Calculated properties

When Cd5FeZr6 (Immm, No. 71) (pressure: 2 GPa) is calculated with r2SCAN meta-GGA, the calculated band gap is 0.00 eV.

When Li2Cu2O3 (I41/amd) is calculated with PBEsol+DMFT, the largest lasting moment of a d shell in the paramagnet is 0.821 μB and the largest instantaneous moment of a d shell is 0.933 μB.